[r2SCAN+rVV10] amorphous InGaZnO4 surface at a coverage of 6.9 OH per nm², surface Ga atom (bonded to 5 O; 1.8 Å below the surface's top heavy atom) (remark: one small patch, and a learned potential made the glass; the surface is metastable, as it has a lower form): d_min(Ga–O) = 1.91 Å, Ga-O bond length (max) = 1.97 Å